Crystal  Space group  Method  Result
Ag2GaO3  C2/m, monoclinic  r²SCAN  volume 12.7 Å³ per atom
Sr4Th3Sn2As8  R-3m, rhombohedral  HSEsol  computed band gap 0.00 eV
KSc8Hf4C9Cl6  C2/m, monoclinic  r²SCAN  net magnetic moment 0.00 μB per atom
Au5In  R32, rhombohedral  r2SCAN+rVV10  net magnetic moment 0.00 μB per atom